Computed values

| Crystal | Space group | System | Functional | Remark | Result |
|---|---|---|---|---|---|
| Ge8S2Se5Te | Pm, no. 6 | +1% uniaxial deformation along [100] | DFT-LDA | - | calculated band gap 0.6 eV |
| HgZnSTe | P3m1 | at 3 GPa | Stillinger-Weber (force field) | - | lowest optical phonon at the zone centre (negative if imaginary) 65.58 cm⁻¹ |
| NbCrN | P4/nmm, no. 129 | - | DFT (PBE) | - | lowest optical phonon at the zone centre (negative if imaginary) 135.5 cm⁻¹ |
| Ti2Co2GeSi | P-6, no. 174 | +3% uniaxial deformation along [0001] | WC | - | density of states within about 0.4 eV of the Fermi level 0.737 states/eV per atom |
| RuCo4Si10 | I4/mmm | +2% biaxial strain in the (001) plane | DFT (PBE) | - | volume 13 Å³ per atom |
| RbAlPBr | Cc, no. 9 | +1.5% equibiaxial strain in (100) | vdW-DF-C09 | - | hole mass (harmonic mean over directions) 1.727 m_e; energy relative to the unstrained cell 1.466 meV/atom; mean in-plane stress, positive in tension 0.512 GPa |
| antifluorite Mg2Pb | - | - | HSE06 hybrid DFT | - | calculated smallest direct gap 0.705 eV |
| NbMoCo6 | P-6m2 | -2.25% uniaxial strain along [0001], other dimensions held | DFT (PBE) | doubtful | magnetic moment 0.1 μB per atom |